GGA-PBE gives NiPdFeMn in P4mm, tetragonal an electronic density of states near the Fermi level (within about 0.2 eV) of 0.668 states/eV per atom, an avg. Fermi velocity vF of 3.684 10⁵ m/s, an electron spin polarization in an energy window around EF of -52.14 % and a maximum local spin moment of 3.475 μ_B.
WC gives MnRh2Ti in Fm-3m an electronic density of states near the Fermi level (within about 0.2 eV) of 0.316 states/eV per atom, an avg. Fermi velocity vF of 3.784 10⁵ m/s, an electron spin polarization in an energy window around EF of -17.50 % and a maximum local spin moment of 3.675 μ_B.
GGA-PBE predicts that Ga₂La in P6/mmm, hexagonal has an electronic density of states near the Fermi level (within about 0.2 eV) of 0.536 states/eV per atom and an avg. Fermi velocity vF of 4.705 10⁵ m/s.
r²SCAN predicts that MoP in P-6m2 has an electronic density of states near the Fermi level (within about 0.2 eV) of 0.380 states/eV per atom and an avg. Fermi velocity vF of 6.281 10⁵ m/s.
GGA-PBE gives ordered NiGe₀.₂₅Si₀.₇₅ in R3, rhombohedral an electronic density of states near the Fermi level (within about 0.2 eV) of 0.358 states/eV per atom.
DFT-LDA predicts that Nb₂TiN₃ in P3̄m1, trigonal has an electronic density of states near the Fermi level (within about 0.2 eV) of 0.436 states/eV per atom.
PW91 predicts that CaF2-type NiSi₂ has an electronic density of states near the Fermi level (within about 0.2 eV) of 0.300 states/eV per atom and an avg. Fermi velocity vF of 6.907 10⁵ m/s.
DFT-LDA predicts that NbTaLi₂S₆ in P4/m, tetragonal has an electronic density of states near the Fermi level (within about 0.2 eV) of 0.206 states/eV per atom.
DFT-LDA predicts that ordered W₀.₅Mo₀.₅N in Pmm2, orthorhombic (+2% (010) biaxial strain) has an electronic density of states near the Fermi level (within about 0.2 eV) of 0.559 states/eV per atom and an avg. Fermi velocity vF of 5.138 10⁵ m/s.
GGA-PBE gives simple cubic Sn an electronic density of states near the Fermi level (within about 0.2 eV) of 0.600 states/eV per atom, an avg. Fermi velocity vF of 13.14 10⁵ m/s, a G_Hill of 13.89 GPa, a Young's modulus E in the Hill approximation of 37.73 GPa, an elastic stiffness coefficient c11 of 100.1 GPa and an elastic stiffness coefficient c12 of 16.42 GPa. Experimentally, Sn (I41/amd) has a Young's modulus of 44.3 GPa (298 K). Experimentally, Sn (tetragonal, I41/amd) has a shear modulus of 20.4 GPa (polycrystal).
GGA-PBEsol gives PSbO4 in Cmmm an electronic density of states near the Fermi level (within about 0.2 eV) of 0.068 states/eV per atom, a G_Hill of 71.19 GPa and a Young's modulus E in the Hill approximation of 189.1 GPa.
LDA (VWN) gives AlRe₂Y₂Sb in Amm2, orthorhombic an electronic density of states near the Fermi level (within about 0.2 eV) of 0.712 states/eV per atom.
DFT-LDA gives Nb₂TaC₃ in P3̄m1, trigonal an electronic density of states near the Fermi level (within about 0.2 eV) of 0.342 states/eV per atom.
AM05 gives β-FeB in Pnma, orthorhombic (non-spin-polarized) an electronic density of states near the Fermi level (within about 0.2 eV) of 1.307 states/eV per atom and a total energy with respect to the ferromagnetically initialised solution of 85.64 meV per Fe atom.
LDA+SOC gives GaMg₆Sb in P6̄m2, hexagonal an electronic density of states near the Fermi level (within about 0.2 eV) of 0.408 states/eV per atom.
GGA-PBEsol gives ordered Zr₀.₅Ti₀.₅H in Pmmm, orthorhombic (-1% (010) biaxial strain) an electronic density of states near the Fermi level (within about 0.2 eV) of 0.583 states/eV per atom, an avg. Fermi velocity vF of 2.900 10⁵ m/s, an E_strain of 1.788 meV atom⁻¹ and a mean in-plane normal stress in the tension-positive convention of -2.271 GPa.